{"formula": "BiS2Sb3Se2Te2", "sg": "Pm, monoclinic", "xc": "HSE06+D3", "cell volume per atom [Å³ per atom]": 28.9}
{"formula": "C8CoFeLa6", "sg": "P-1, triclinic", "xc": "AM05", "electronic DOS in a window of about ±0.4 eV centered on the Fermi energy [states/eV per atom]": 0.465}
{"formula": "Au4BaSb2", "sg": "R-3m, rhombohedral", "xc": "PBEsol", "electronic DOS in a window of about ±0.2 eV centered on the Fermi energy [states/eV per atom]": 0.261}
{"formula": "HfNNb2", "sg": "P4/nmm, tetragonal", "xc": "PBEsol", "cell volume per atom [Å³ per atom]": 14.7}
{"formula": "C2H6Cl5SeTa", "sg": "Cmc21, orthorhombic", "case": "+3.38% shear strain between [001] and [100]", "xc": "r2SCAN+D3(BJ)", "mean nearest-neighbour distance [angstrom]": 1.636, "smallest first-neighbour distance of hydrogen [angstrom]": 1.085, "longest H–X distance (X = first-shell neighbor) [angstrom]": 1.087}
{"formula": "Ag2HfO4Rb2", "sg": "C222, orthorhombic", "xc": "MACE-MPA-0 (machine-learned potential)", "softest optical mode frequency at q = 0 (negative if unstable) [cm-1]": -40.38}
{"formula": "BMn3", "sg": "I-42m, tetragonal", "xc": "MACE-MPA-0 (machine-learned potential)", "elastic stiffness coefficient c44 [GPa]": 141.4, "VRH Poisson's ratio": 0.253, "aggregate compressional wave velocity VP [km/s]": 7.183, "transverse elastic wave velocity in the polycrystal [km/s]": 4.133, "θD from elastic constants [K]": 647.4}
{"formula": "La8O8STe3", "sg": "P4/mmm, tetragonal", "xc": "MACE-MPA-0 (machine-learned potential)", "elastic stiffness coefficient c44 [GPa]": 12.83, "VRH Poisson's ratio": 0.321, "aggregate compressional wave velocity VP [km/s]": 4.080, "transverse elastic wave velocity in the polycrystal [km/s]": 2.094, "θD from elastic constants [K]": 250.5}
{"formula": "BiCsS2", "sg": "R3m, rhombohedral", "xc": "LDA", "remark": "without LO-TO splitting", "maximum zone-center phonon frequency (no LO-TO splitting) [cm-1]": 255}
{"formula": "Fe2Pd7", "sg": "Fmmm, orthorhombic", "case": "spins alternating (110) planes", "xc": "PBEsol", "cell volume per atom [Å³ per atom]": 14.0}
{"formula": "Ba2TaPbO6", "sg": "P4/mmm", "xc": "PBEsol", "ΔHf [eV per atom]": -2.45}
{"formula": "Cu2GaSc2", "sg": "P4/mbm, tetragonal", "case": "+2.4% uniaxial strain along [110]", "xc": "MS0", "remark": "doubtful", "electronic DOS in a window of about ±0.2 eV centered on the Fermi energy [states/eV per atom]": 0.662}
{"formula": "lead metastannate", "sg": "C2/m, monoclinic", "xc": "rev-vdW-DF2", "threshold energy for strong absorption (10 per micrometer) [eV]": 2.793, "power reflection coefficient at 589 nm [%]": 21.80, "589 nm refractive index": 2.750, "extinction coefficient k at 589 nm": 0.062, "193 nm refractive index": 2.181, "extinction coefficient k at 193 nm": 1.515}
{"formula": "C2PbSi", "sg": "Pmm2, orthorhombic", "case": "at 0.5 GPa", "xc": "rev-vdW-DF2", "cell volume per atom [Å³ per atom]": 15.5}
{"formula": "BaAu2AlSn", "sg": "P4/nmm", "xc": "r²SCAN", "lattice parameter along the a axis [angstrom]": 4.792, "c [angstrom]": 10.68, "density ρ [g/cm³]": 9.170, "mean nearest-neighbour distance [angstrom]": 2.842, "smallest first-neighbour distance of gold [angstrom]": 2.556, "longest Au–X distance (X = first-shell neighbor) [angstrom]": 2.938}
{"formula": "lanthanum hafnium oxide", "sg": "C2/m, monoclinic", "xc": "MACE-MPA-0 (machine-learned potential)", "softest optical mode frequency at q = 0 (negative if unstable) [cm-1]": 72.26}
{"formula": "O4VZr", "sg": "P2/c, monoclinic", "case": "spins alternating (001) planes", "xc": "r²SCAN", "lattice parameter along the a axis [angstrom]": 4.866, "lattice constant b [angstrom]": 5.157, "c [angstrom]": 5.024, "density ρ [g/cm³]": 5.474, "mean nearest-neighbour distance [angstrom]": 1.897}
{"formula": "Mo3Si5Ge", "sg": "C2", "xc": "r2SCAN+SOC", "remark": "doubtful: the gap is so narrow that the bands may be crossed or inverted", "calculated lowest direct bandgap [eV]": 0.628}
{"formula": "Zr3Ni4Ge2Si2", "sg": "Immm", "case": "+1% biaxial strain in the (010) plane", "xc": "HISS", "calculated energy band gap [eV]": 0.00}
{"formula": "scandium dioxide", "sg": "C2/m, monoclinic", "xc": "HSE12", "cell volume per atom [Å³ per atom]": 10.4}
{"formula": "AlMn2Ni3S8", "sg": "R-3m, rhombohedral", "xc": "PET-OMat-S (machine-learned potential)", "arithmetic mean of the Voigt and Reuss shear moduli [GPa]": 36.74, "modulus of elasticity (Hill average) [GPa]": 90.21, "elastic stiffness coefficient c11 [GPa]": 113.8, "elastic stiffness coefficient c12 [GPa]": 28.72, "elastic stiffness coefficient c13 [GPa]": 21.56, "elastic stiffness coefficient c33 [GPa]": 125.6}
{"formula": "AlInO3", "sg": "R3c, rhombohedral", "xc": "HSE06", "calculated energy band gap [eV]": 4.12}
{"formula": "CaCl8MgSr2", "sg": "Cmmm, orthorhombic", "case": "+1% biaxial strain in the (100) plane", "xc": "HSE06", "longest Cl–X distance (X = first-shell neighbor) [angstrom]": 2.950, "(100) out-of-plane strain [%]": -0.554}
{"formula": "HfNbV2N4", "sg": "P4/mmm", "xc": "HLE17", "electronic DOS in a window of about ±0.2 eV centered on the Fermi energy [states/eV per atom]": 0.569, "spin polarisation of the electronic states near the Fermi level [%]": 60.88, "largest local spin magnetic moment μ_spin [μ_B]": 2.289}